Simulation summary

[HSE06 ΔSCF on r2SCAN+rVV10 geometries] clean (100) surface of silicon with p(2×2) ordering of buckled dimers, O atom (in C6H15O3Si; bonded to C and Si, and to Si of the surface) of reacted Si(OEt)4 (split into C6H15O3Si (on Si) and C2H5O (on Si)), adsorbed at an areal density of 0.85/nm² (remark: its lab check passed, but had no case like this; other products may be lower): O 1s XPS peak position on a binding-energy scale zeroed at the adsorbate-free surface's vacuum level and calibrated with one measured line = 539.13 eV
[HSE06 ΔSCF on r2SCAN+rVV10 geometries] amorphous InGaZnO4 with 6.9 OH groups/nm², O atom (in CO; bonded to C, and to Zn of the surface) of reacted CO (turned into CHO2 (with OH from the slab, on In and Zn)), adsorbed at an areal density of 0.86/nm² (remark: its lab check passed, but had no case like this; one small patch, and a learned potential made the glass; the surface is metastable, as it has a lower form; other products may be lower): O 1s XPS peak position on a binding-energy scale zeroed at the adsorbate-free surface's vacuum level and calibrated with one measured line = 537.21 eV, O 1s BE shift from the substrate signal = 2.67 eV
[r2SCAN ΔSCF on r2SCAN+rVV10 geometries] TiO2(001) (anatase, hydroxylated, terminal OH at 4.7 nm⁻²), surface O atom (bonded to Ti, and to Ti of the adsorbate; 0.3 Å above the adsorbate-free surface's top heavy atom) beside the adsorbed product of the step O-Ti(OiPr)3* + H2O → O-Ti(OH)(OiPr)2* + iPrOH (earlier: Ti(OiPr)4 binds at O-H and loses OiPr as iPrOH), adsorbed at an areal density of 0.78/nm² (remark: its lab check passed, but had no case like this; the real surface's full reconstruction is left out; the product may have lower forms): O 1s XPS peak position on a binding-energy scale zeroed at the adsorbate-free surface's vacuum level and calibrated with one measured line = 535.43 eV, O 1s BE shift from the substrate signal = -0.23 eV, initial-state component of the O 1s binding energy shift with respect to the substrate line = -0.46 eV, core-hole screening contribution to the O 1s BE shift relative to the substrate signal = 0.23 eV
[HSE06 ΔSCF on r2SCAN+rVV10 geometries] amorphous SiO2 with 4.1 OH groups/nm², O atom (bonded to O and Si of the surface) of adsorbed atomic O, adsorbed at an areal density of 0.69/nm² (remark: its lab check passed, but had no case like this; one small patch, and a learned potential made the glass; the surface is metastable, as it has a lower form; a bond of the surface opens; less sure, as electrons probably drifted into a level that the hole pulls down): O 1s XPS peak position on a binding-energy scale zeroed at the adsorbate-free surface's vacuum level and calibrated with one measured line = 539.54 eV, O 1s BE shift from the substrate signal = 1.37 eV
[HSE06 ΔSCF on r2SCAN+rVV10 geometries] hydroxylated α-Al2O3(0001) termination with 15.3 μ-OH/nm², surface O atom (bonded to 2 Al, and to Mo of the adsorbate; level with the adsorbate-free surface's top heavy atom) beside the adsorbed product of the step O-H* + MoOCl4 → O-MoOCl3* + HCl, adsorbed at an areal density of 0.73/nm² (remark: its lab check passed, but had no case like this; the product may have lower forms): O 1s XPS peak position on a binding-energy scale zeroed at the adsorbate-free surface's vacuum level and calibrated with one measured line = 534.67 eV, O 1s BE shift from the substrate signal = 0.51 eV
[r2SCAN ΔSCF on r2SCAN+rVV10 geometries] bare Mo(110), O atom (in C8H10O2Ru; bonded to C, and to 2 Mo of the surface) of reacted tricarbonyl(2,3-dimethylbutadiene)ruthenium (split into C8H10O2Ru (on Mo) and CO (on Mo)), coverage 0.89 per nm² (remark: its lab check passed, but had no case like this; other products may be lower): O 1s XPS peak position on a Fermi-referenced binding-energy scale calibrated with one measured line = 531.22 eV
[RPBE ΔSCF on r2SCAN+rVV10 geometries] Ir(111)-(2×2) with 0.25 ML of O in fcc sites, surface O atom (bonded to H, and to Si of the adsorbate; 2.0 Å above the adsorbate-free surface's top heavy atom) beside reacted SiH2Cl2 (split into ClHSi (on Ir and O), OH (with O from the slab, with no bond to the surface) and Cl (on Ir)), adsorbed at an areal density of 0.98/nm² (remark: its lab check passed, but had no case like this; other products may be lower): O 1s XPS peak position on a Fermi-referenced binding-energy scale calibrated with one measured line = 531.25 eV
[r2SCAN ΔSCF on r2SCAN+rVV10 geometries] clean (100) surface of germanium with p(2×2) ordering of buckled dimers, O atom (bonded to H and C) of intact adsorbed acetic acid, adsorbed at an areal density of 0.78/nm² (remark: less sure, as electrons probably drifted into a level that the hole pulls down): O 1s XPS peak position on a binding-energy scale zeroed at the adsorbate-free surface's vacuum level and calibrated with one measured line = 538.90 eV
[LAK ΔSCF on r2SCAN geometries] metal-insulator-metal stack (amorphous Ta2O5, TiN(001) electrodes), O atom (bonded to 2 Ta at 1.93 to 2.17 Å and 1 Ti at 2.21 Å; 2.2 Å into the amorphous Ta2O5 from the electrode's outer plane) in a stack (remark: atoms' shifts narrowly missed their lab check; one small model of the interface; the oxide's binding energies are probably too high): Fermi-level-referenced O 1s binding energy (calibrated with one measured line) = 531.18 eV
[HSE06 ΔSCF on r2SCAN+rVV10 geometries] hydroxylated monoclinic HfO2 (-111) facet with 2.3 terminal OH and 2.3 μ-OH groups per nm², surface O atom (bonded to 3 Hf, and to Hf of the adsorbate; 1.3 Å below the adsorbate-free surface's top heavy atom) beside intact adsorbed Hf(OMe)4, adsorbed at an areal density of 0.76/nm² (remark: its lab check passed, but had no case like this; a bond of the surface opens): O 1s XPS peak position on a binding-energy scale zeroed at the adsorbate-free surface's vacuum level and calibrated with one measured line = 535.37 eV, O 1s BE shift from the substrate signal = 0.18 eV
[PBEsol ΔSCF on r2SCAN+rVV10 geometries] adsorbate-free Rh(111), O atom (bonded to Ru) of intact adsorbed RuO4, adsorbed at an areal density of 1.01/nm² (remark: its lab check passed, but had no case like this; partly dissociated, with a bond stretched by over 18%; at best metastable, as a reacted form is lower): O 1s XPS peak position on a Fermi-referenced binding-energy scale calibrated with one measured line = 529.71 eV
[r2SCAN ΔSCF] sandwich of non-crystalline HfO2 between TiN(001) slabs (oxygen content raised by 5.2 atoms per nm²), O atom (bonded to 3 Hf at 2.04 to 2.18 Å; 2.5 Å from the defect's centre; 4.4 Å into the amorphous HfO2 from the electrode's outer plane) at interstitial O (4.3 Å into the amorphous HfO2 from the electrode's outer plane) in a stack (remark: atoms' shifts narrowly missed their lab check; one small model of the interface; the stack has a lower, rebuilt form; includes a wider rearrangement of the stack; atoms move off their sites; the oxide's binding energies are probably too high): Fermi-level-referenced O 1s binding energy (calibrated with one measured line) = 529.70 eV
[r2SCAN ΔSCF on r2SCAN+rVV10 geometries] hydroxylated wurtzite ZnO(0001) (5.6 bridging OH/nm²), surface O atom (bonded to H and Zn; accepting an H bond from O; 0.6 Å above the adsorbate-free surface's top heavy atom) beside the adsorbed product of the step O-H* + HfCl4 → O-HfCl3* + HCl, adsorbed at an areal density of 0.92/nm² (remark: its lab check passed, but had no case like this; the slab has an unscreened polarization field; the slab's own field lowers the top's lines by roughly 0.2 eV against the substrate's; the product may have lower forms): O 1s XPS peak position on a binding-energy scale zeroed at the adsorbate-free surface's vacuum level and calibrated with one measured line = 534.02 eV, O 1s BE shift from the substrate signal = 0.74 eV, initial-state component of the O 1s binding energy shift with respect to the substrate line = -0.60 eV
[HSE06 ΔSCF on r2SCAN+rVV10 geometries] GaN(10-10), with one OH on each top Ga and one H on each top N, surface O atom (bonded to H and Ga; accepting an H bond from N; level with the surface's top heavy atom; one of 6 alike) (remark: its lab check passed, but had no case like this): O 1s core ionization energy (vacuum-level reference, calibrated using one measured peak) = 536.28 eV
[r2SCAN ΔSCF on r2SCAN+rVV10 geometries] Ru(0001), with a quarter layer of O in hcp hollows (2×2), O atom (bonded to Ru) of intact adsorbed RuO4, coverage 0.99 per nm² (remark: its lab check passed, but had no case like this; partly dissociated, with a bond stretched by over 18%; at best metastable, as a reacted form is lower): O 1s XPS peak position on a Fermi-referenced binding-energy scale calibrated with one measured line = 529.64 eV
[r2SCAN ΔSCF on r2SCAN+rVV10 geometries] hydroxylated monoclinic ZrO2 (-111) facet with 4.5 μ-OH groups per nm², O atom (in C5H7O2; bonded to C, and to Zr of the surface) of reacted acetylacetone (enol) (split into C5H7O2 (on Zr) and H (on O)), adsorbed at an areal density of 0.75/nm² (remark: its lab check passed, but had no case like this; other products may be lower): O 1s XPS peak position on a binding-energy scale zeroed at the adsorbate-free surface's vacuum level and calibrated with one measured line = 536.22 eV, O 1s BE shift from the substrate signal = 1.56 eV, initial-state component of the O 1s binding energy shift with respect to the substrate line = 0.78 eV, core-hole screening contribution to the O 1s BE shift relative to the substrate signal = 0.78 eV